amorphous Al2O3 surface bearing 7.2 OH groups per nm², reaction MoCl5 → MoCl4* + Cl* at a full inhibitor layer of phenylphosphonic acid (bound by PhPO3H2 + OH* → PC6H6O3* + H2O; 3.6 per nm²), less one molecule per cell,, surface cell area 1.11 nm²
functional: HSE06-D3(BJ)//r²SCAN+rVV10
remark: not checked against measurements; one patch of a glass that a learned potential made; the reference layer relaxed to a lower form; the slab has a lower form
reaction energy with the products still adsorbed, referenced to the separated reactants: 0.52 eV

amorphous HfO2 surface bearing 6.7 OH groups per nm², reaction GeCl4 → GeCl3* + Cl*, surface cell area 1.19 nm²
functional: r²SCAN+rVV10
remark: one patch of a glass that a learned potential made
dTS(Ge–O) of the bond formed in the reaction: 1.85 Å
dTS(Cl–Hf) of the bond formed in the reaction: 2.96 Å
dTS(Ge–Cl) of the bond cleaved in the reaction: 3.16 Å
lower bound on the saddle-point imaginary frequency: 84 1/cm